{"formula": "a-Nd0.7Ti0.3O1.65–GaN interface", "xc": "r2SCAN with hybrid band edges", "remark": "a learned potential made the glass; this method failed a lab check: barrier for electrons; 4f levels left out", "electron barrier height [eV]": 1.588}